{"compound": "ZrNbNi2", "space_group": "Pmma", "method": "r2SCAN meta-GGA", "calculated energy band gap [eV]": 0.00}
{"compound": "CuI", "space_group": "P-3m1", "method": "DD-RSH-CAM with spin-orbit coupling", "calculated energy band gap [eV]": 3.58, "measured": "CuI (F-43m): band gap 2.95 eV (298 K)"}
{"compound": "NaGeB3", "space_group": "Pm", "method": "DD-RSH-CAM with spin-orbit coupling", "calculated energy band gap [eV]": 2.72}
{"compound": "LuYO2I2", "space_group": "Pmma", "method": "HSE06 hybrid DFT", "calculated energy band gap [eV]": 4.32}
{"compound": "Be4Cl3F5", "space_group": "P1", "method": "r2SCAN meta-GGA", "calculated energy band gap [eV]": 7.11}
{"compound": "KMoSe2", "space_group": "Cmmm", "method": "r2SCAN meta-GGA", "calculated energy band gap [eV]": 0.28}
{"compound": "Cs2Li3I5", "space_group": "C2/m", "method": "G0W0 with spin-orbit coupling", "calculated energy band gap [eV]": 6.07}
{"compound": "CsPSe4", "space_group": "C2/m", "method": "HSE06 hybrid DFT", "calculated energy band gap [eV]": 2.41}